compound & symmetry & case & functional & largest long-lived d-shell local moment in the paramagnetic state [μB] & maximum short-time (τ = 0) d-shell moment [μB] & ratio of the quasiparticle effective mass to the band mass \\
\hline
monoclinic CuPtCo$_2$O$_4$ & #13 & external pressure of 6 GPa & PBEsol+DMFT & 0.011 & 1.042 & 1.030 \\
MnP-type RhAs & - & - & PBEsol+DMFT & 0.061 & 1.192 & 1.093 \\